Calculated properties

When interstitial Ga in zinc-blende GaP in F-43m (charge 0, spin 1/2, about Cs symmetry, nucleus: P with 5 Ga at 2.37 to 2.62 Å, 2.43 Å from the atom with the most spin, mean of 2 alike) is calculated with DD-PBE0 on HSE06 geometries (remark: this charge is never the stable one; the state is in doubt; the isotropic part lacks core polarization), the isotropic ³¹P hyperfine coupling constant is 186 MHz and the axial hyperfine parameter b of phosphorus-31 (with A∥ = a + 2b) is 8.36 MHz.